1. wurtzite AlN in P63mc, S on N's site next to Ti on Al's site, charge +1, spin 1/2, about Cs symmetry, nucleus: N with 3 Al at 1.88 to 1.91 Å and 1 Ti at 1.91 Å, 1.91 Å from the atom with the most spin: PBEsol on HSE06 geometries isotropic hyperfine parameter A$_{iso}$ of ¹⁴N -2.41 MHz, ¹⁴N anisotropic hyperfine constant b (A∥ = a + 2b) 0.28 MHz, ¹⁴N NQCC -1.13 MHz, local spin population from Voronoi analysis -0.007 electrons
2. wurtzite GaN in P63mc, Cd on Ga's site next to Cd on Ga's site, charge -1, spin 1/2, about Cs symmetry, nucleus: N with 2 Ga at 1.89 Å and 2 Cd at 2.19 Å, with the most spin: r2SCAN on HSE06 geometries (remark: in a test radical the isotropic part was over 25% off the all-electron value) isotropic hyperfine parameter A$_{iso}$ of ¹⁴N 34.2 MHz, ¹⁴N anisotropic hyperfine constant b (A∥ = a + 2b) 24.4 MHz